Computed values

| Compound | Space group | Theory | V/N [Å³ per atom] |
|---|---|---|---|
| ordered CuSnAs1.5Sb0.5 | C2 | MACE-MPA-0 (machine-learned potential) | 26 |